Crystal, Space group, Method, Magnetic moment [μB per atom]
RbEu(SeO4)2, C2/m, DFT-r2SCAN, 0.50